DFT results

Compound & Space group & System & Theory & Remark & Result \\
\hline
Mg$_{2}$CoSn & P6$_{3}$/mmc & Sb substituting for Sn, site fraction 1/8 & DFT-HSE06 & - & density of states within about 0.4 eV of the Fermi energy 0.357 states/eV per atom \\
BiInSb$_{2}$Te$_{6}$ & Cm & I substituting for Te (site 3 of 6), site fraction 1/18 & DFT (LDA) & doubtful: it includes the strain energy of another functional's geometry & substitution energy -0.6 eV \\
Y$_{3}$GaSe$_{4}$S$_{2}$ & P1 & - & AM05 & doubtful: it includes the strain energy of another functional's geometry & E$_{f}$ -1.7 eV per atom \\
UPt5 & F-43m & - & DFT-PBEsol & doubtful & magnetic moment 0.0 μ_B/atom \\
LaY$_{3}$Au$_{2}$ & P4/mmm & - & DFT-r2SCAN & - & single-crystal elastic constant C33 74.76 GPa; single-crystal elastic constant C44 29.37 GPa; polycrystalline Poisson's ratio ν (Hill average) 0.284; longitudinal sound velocity v$_{l}$ (polycrystalline) 3.342 km s⁻¹; isotropic aggregate V$_{S}$ 1.836 km s⁻¹; elastic Debye temperature θ$_{D}$ 202.0 K \\
AgIBr$_{2}$ & C2/m & (100) surface, 14.7-Å-thick slab & DFT (LDA) & - & calculated E$_{g}$ (direct) 0.305 eV \\
MoAl$_{2}$ & Cmcm & (001) surface, 11.0-Å-thick slab & DFT (LDA) & - & work function 4.5 eV \\
Ti$_{5}$CN$_{4}$ & I4/mmm & neutral vacancy on the N sublattice (site 2 of 2), relative to the pure elements, supercell of 50 atoms & SevenNet-0 (machine-learned potential) & - & formation energy 2.8 eV \\